Simulation summary

At the G0W0@ωB97X-D3(BJ)//ωB97X-D3(BJ) level, gaseous BCl3(py) (name: trichloro(pyridine)boron) (remark: not checked against measurements) shows a negative of the energy of occupied level 17 relative to vacuum, counted from the highest, degenerate levels grouped of 22.1 eV, a negative of the energy of occupied level 18 relative to vacuum, counted from the highest, degenerate levels grouped of 24.0 eV, a negative of the energy of occupied level 19 relative to vacuum, counted from the highest, degenerate levels grouped of 24.1 eV, a negative of the energy of occupied level 20 relative to vacuum, counted from the highest, degenerate levels grouped of 25.3 eV, a negative of the energy of occupied level 21 relative to vacuum, counted from the highest, degenerate levels grouped of 25.7 eV and a negative of the energy of occupied level 22 relative to vacuum, counted from the highest, degenerate levels grouped of 26.8 eV.